DFT results

According to r2SCAN+U, Na2CdUCl8 [P2/m] has a magnetisation of 0.070 T.
At the DFT-r2SCAN level, orthorhombic V2Rh3Pd [Cmmm] shows a magnetisation of 0.22 T and a spin polarisation at Fermi level of 44 %.
According to DFT-r2SCAN, rhombohedral Sc3Mn2Co7 [R-3m] has a magnetisation of 1.09 T and a spin polarisation at Fermi level of -58 %.
According to DFT-r2SCAN, cubic Hf6GaSn [Pm-3] has a magnetisation of 0.051 T and a spin polarisation at Fermi level of 16 %.
According to r2SCAN+U, monoclinic Rb3BaPu2O9 [Cm] has a magnetisation of 0.044 T.
According to r2SCAN+rVV10, (O2)PbF5 [P-1] has a magnetisation of 0.097 T.
According to r2SCAN+U, sodium vanadium jarosite (NaV3(SO4)2(OH)6) has a magnetisation of 0.27 T.
According to DFT-r2SCAN, tetragonal TiTaFe2 [P4/mmm] has a magnetisation of 0.23 T and a spin polarisation at Fermi level of 52 %.